Simulation summary

With r2SCAN, we obtain for Cu2GeO3 in Imm2 an absorption cross section per unit volume of a small sphere in water from 400 to 700 nm of 5.6 μm²/μm³ and an absorption cross section per unit volume of a small sphere in water from 700 to 1350 nm of 2.3 μm²/μm³.